Computed values

Co5SrP2 in Immm by optB86b-vdW (remark: doubtful: it includes the strain energy of another functional's geometry) → formation energy -0.44 eV per atom
Cs2WBr6 (cesium hexabromotungstate(IV)) in Fm-3m by r2SCAN+rVV10 (remark: doubtful: it includes the strain energy of another functional's geometry) → formation energy -1.43 eV per atom; vs lab value: formation enthalpy -1132 kJ/mol (single crystal, 298 K)
Ag5Zr in C2/m by r2SCAN → formation energy 0.01 eV per atom
ZnK4As2 in R-3m by PBEsol → formation energy -0.42 eV per atom
Ga3SiSn4Bi4 in Cm by PBEsol → formation energy 0.10 eV per atom
Y3CuAl3Si2 in P-62m by LDA (remark: doubtful: it includes the strain energy of another functional's geometry) → formation energy -0.70 eV per atom
In3AlSr4 in Pm by r2SCAN → formation energy -0.36 eV per atom
MgYCo2Cu2 in Imm2 by PBEsol → formation energy -0.16 eV per atom
Tl2HfBr2I4 in C2/m by HSE06 → formation energy -1.14 eV per atom
CuAg3Cd2I8 in C2 by HSE06 → formation energy -0.62 eV per atom
MoSi2O6 in C2/c by PBEsol → formation energy -2.44 eV per atom
Mo2CrCN2 in P-6m2 by mBEEF (remark: doubtful: it includes the strain energy of another functional's geometry) → formation energy -0.23 eV per atom